First-principles data

## Y₃Mg₄Al₂ intermetallic (space group C2/m, monoclinic)
HSE06 results
heat of formation: -0.26 eV per atom